Simulation summary

tetragonal Ca4BiSbS [I4mm], electron transport by r2SCAN+SOC (remark: The undoped crystal's own electrons and holes change the coefficient by 10 μV/K or more up to 10¹⁸ per cm³ at 900 K, and the second set's often at heavier doping and lower temperature too. Those values hang on the gap, and on giving electrons and holes the same relaxation time. r2SCAN usually makes a gap too narrow. HSE06 gives these bands a gap of 1.03 eV) → thermoelectric power at 900 K and a carrier density of 1e+18 cm⁻³ -504 μV/K, thermoelectric power at 900 K and a carrier density of 1e+19 cm⁻³ -436 μV/K, thermoelectric power at 900 K and a carrier density of 1e+20 cm⁻³ -255 μV/K, thermoelectric power at 900 K and a carrier density of 1e+21 cm⁻³ -108 μV/K
cubic indium nitride, mobile holes (h⁺) by HSE06+SOC → thermoelectric power at 900 K and a carrier density of 1e+18 cm⁻³ -138 μV/K, thermoelectric power at 900 K and a carrier density of 1e+19 cm⁻³ 361 μV/K, thermoelectric power at 900 K and a carrier density of 1e+20 cm⁻³ 357 μV/K, thermoelectric power at 900 K and a carrier density of 1e+21 cm⁻³ 175 μV/K
tetragonal AlPSe4 [P-42c], mobile holes (h⁺) by r2SCAN+SOC → thermoelectric power at 900 K and a carrier density of 1e+18 cm⁻³ 689 μV/K, thermoelectric power at 900 K and a carrier density of 1e+19 cm⁻³ 491 μV/K, thermoelectric power at 900 K and a carrier density of 1e+20 cm⁻³ 299 μV/K, thermoelectric power at 900 K and a carrier density of 1e+21 cm⁻³ 136 μV/K
Cd3ZnO4 [P-43m], electrons by HSE06+SOC → thermoelectric power at 900 K and a carrier density of 1e+18 cm⁻³ -420 μV/K, thermoelectric power at 900 K and a carrier density of 1e+19 cm⁻³ -230 μV/K, thermoelectric power at 900 K and a carrier density of 1e+20 cm⁻³ -86 μV/K